First-principles data

DFT-PBE run on cesium silver titanium telluride (Cs2Ag2TiTe4) (P42/mcm) finished: magnetic moment = 0.00 μB per atom